Al$_{4}$P$_{3}$As (#8), neutral $\mathrm{As_{i}}$, 48-atom supercell; DFT-PBE; calculated widest gap near the Fermi level: 0.791 eV; calculated gap between filled and empty levels: 0.000 eV
GeSi$_{5}$ (#12); DFT-PBE; calculated widest gap near the Fermi level: 0.350 eV; calculated gap between filled and empty levels: 0.350 eV
SnSi$_{3}$O$_{8}$ (#65), neutral $\mathrm{Vac_{Si}}$ (site 1 of 2), 24-atom supercell; rSCAN; calculated widest gap near the Fermi level: 3.808 eV; calculated gap between filled and empty levels: 0.000 eV
Ga$_{3}$AlN$_{4}$ (#215), neutral $\mathrm{Vac_{Al}}$, 32-atom supercell; PBE+D3(BJ); calculated widest gap near the Fermi level: 1.296 eV; calculated gap between filled and empty levels: 0.455 eV; vs experiment: Al0.25Ga0.75N (alloy): optical gap 4.2 eV (film, nanostructure, 10 K, approximate absorption edge, waveguide layer in GaN quantum dot heterostructure, photoluminescence excitation)